DFT results

compound  space group  case  functional  result
RbCaVBr6  P312, #149  -  r²SCAN+U+rVV10  mean electron effective mass 9.60 electron masses
Sr2ReO3N  Cmcm  -  DFT (r2SCAN)  electrons per atom (filled shells, Re 5d) 4.6; band centre from the Fermi level (filled shells, Re 5d) -4.61 eV; electrons per atom (filled shells, O 2p) 5.2; band centre from the Fermi level (filled shells, O 2p) -4.11 eV; electrons per atom (filled shells, N 2p) 4.1; band centre from the Fermi level (filled shells, N 2p) -5.22 eV
CoFe3Sb2(PO4)6  R3, #146  -  r²SCAN+U  magnetisation 0.025 T
RbNa2LiCl4  Cmcm, #63  -  r²SCAN+rVV10 shifted to the HSE06 gap  refractive index at 589 nm (along a) 1.61; refractive index at 589 nm (along b) 1.61; refractive index at 589 nm (along c) 1.60
quadruple perovskite NdCu3Fe4O12  -  -  r²SCAN+U  shear modulus 104 GPa; Young's modulus 268 GPa; Poisson ratio 0.29; density 6.15 g/cm³; hydrostatic bulk modulus 209 GPa; universal anisotropy index 0.00
Ag2AuInBr6  R3, #146  -  r²SCAN+rVV10  nearest neighbours (Au–Br) 2.57 Å; nearest neighbours (Ag–Br) 2.64 Å; nearest neighbours (In–Br) 2.68 Å
YSnTe  P4/nmm, #129  -  r²SCAN+rVV10  permittivity at 633 nm (ε1) 0.64; permittivity at 633 nm (ε2) 5.9
Ca3Sc2(SeO3)6  R-3c, #167  -  DFT (r2SCAN)  bulk modulus 52 GPa
Ca2Rh4InAs3  P-4m2, #115  -  DFT (r2SCAN)  states at the Fermi level 0.38 per eV per atom
HfCo4In  F-43m, #216  -  DFT (r2SCAN)  mean Bader charge (Hf) 1.53 e; mean Bader charge (Co) -0.41 e; mean Bader charge (In) 0.12 e
C8H10N4  P21/c, #14  -  r²SCAN+rVV10  theoretical band gap 3.07 eV
Rh2InAl  P4/mmm, #123  -  DFT (r2SCAN)  mean Bader charge (Rh) -1.35 e; mean Bader charge (In) 0.64 e; mean Bader charge (Al) 2.05 e
Rb2Hg3ZnF12  R-3m, #166  -  DFT (r2SCAN)  mean Bader charge (Rb) 0.94 e; mean Bader charge (Hg) 1.49 e; mean Bader charge (Zn) 1.62 e; mean Bader charge (F) -0.67 e
K2Sr3Mn2(P2O7)3  P21, #4  -  r²SCAN+U  electron density of states mass 0.55 m_e; effective density of conduction states at 300 K 1e+19 per cm³; distance to the next conduction band of its spin 0.53 eV; hole density of states mass 12 m_e; effective density of valence states at 300 K 1.1e+21 per cm³; distance to the next valence band of its spin 0.01 eV
Ti2V3Mn  R-3m, #166  -  DFT (r2SCAN)  unscreened plasma energy of free electrons 3.54 eV; least unscreened plasma energy over polarisations 3.22 eV; lowest plasmon 10.30 eV; plasmonic quality −ε1/ε2 at 633 nm 0.02; sunlight absorbed by an opaque piece 37 %; daylight through a 10 nm film 13 %
Sr3OSe2  C2/c  -  r²SCAN+rVV10  hole mass (at 2° from the normal to the bc plane) 1.3 m_e; hole mass (at 2° from c) 2.3 m_e; hole mass (along b) 3.5 m_e
NiAu4Zn5  P4/mmm, #123  -  DFT (r2SCAN)  field gradient Vzz (Ni) -0.13 ×10²¹ V/m²; field gradient's asymmetry (Ni) 0.00; quadrupole coupling size (Ni) 0.508 MHz; highest NQR line (Ni) 0.254 MHz
Hf3NiAl3Si2  P-62m  -  DFT (r2SCAN)  formation energy -0.67 eV per atom
NaZn(SO4)F  C2/c, #15  -  DFT (r2SCAN)  bulk over shear modulus 2.33; longitudinal sound speed 5.52 km/s; transverse sound speed 2.88 km/s; mean sound speed 3.23 km/s; Debye temperature 425 K; minimum lattice thermal conductivity 1.2 W/(m K)
UPb3  Pm-3m  -  DFT (r2SCAN)  reflectance (450 nm) 62 %; reflectance (550 nm) 68 %; reflectance (633 nm) 72 %; reflectance (650 nm) 71 %
Hf2SnF11  Ibam, #72  -  hybrid DFT (HSE06)  theoretical least direct gap 1.63 eV; theoretical band gap with spin-orbit coupling 1.58 eV
Sn3PoSe8  R-3m, #166  119Sn Mössbauer spectroscopy  r²SCAN+rVV10  isomer shift against CaSnO3 or SnO2 (Sn) 1.37 mm/s; quadrupole splitting (Sn) -0.05 mm/s; field gradient Vzz (Sn) 0.55 ×10²¹ V/m²; field gradient's asymmetry (Sn) 0.53
Ti2VZnN  P4/mmm, #123  -  DFT (r2SCAN)  electrons per atom (filled shells, N 2p) 4.2; band centre from the Fermi level (filled shells, N 2p) -5.82 eV
Na6CoBr6Cl2  R-3m, #166  -  r²SCAN+U+rVV10  field gradient Vzz (Co) 7.63 ×10²¹ V/m²; field gradient's asymmetry (Co) 0.00; quadrupole coupling size (Co) 77.5 MHz; highest NQR line (Co) 16.6 MHz; field gradient Vzz (Br) 10.7 ×10²¹ V/m²; field gradient's asymmetry (Br) 0.07
Ba3O2Br2  C2/m, #12  -  r²SCAN+rVV10  mean electron effective mass 0.91 electron masses
CsSbBrF3  P-1, #2  -  DFT (r2SCAN)  mean electron effective mass 1.20 electron masses
BaBeNpN3  P-1  -  DFT (r2SCAN)  magnetisation 0.24 T
CaYPd2  P4/mmm, #123  -  DFT (r2SCAN)  formation energy -0.78 eV per atom
ZrPd5  Cmmm, #65  -  DFT (r2SCAN)  nearest neighbours (Pd–Pd) 2.78 Å; nearest neighbours (Zr–Pd) 2.78 Å
orthorhombic MnP  Pnma, #62  -  DFT (r2SCAN)  plasma frequency 2.59 eV; rms Fermi velocity 2.61 ×10⁵ m/s; resistivity times mean free path 20.1 ×10⁻¹⁶ Ω m²; lowest plasma frequency 2.38 eV; highest plasma frequency 2.83 eV; resistivity times mean free path along best axis 17.9 ×10⁻¹⁶ Ω m²
RuAsTe  P21/c, #14  -  hybrid DFT (HSE06)  theoretical band gap 0.74 eV
CaIr2In3  Cmcm, #63  193Ir Mössbauer spectroscopy  DFT (r2SCAN)  isomer shift against Ir metal (Ir) -0.57 mm/s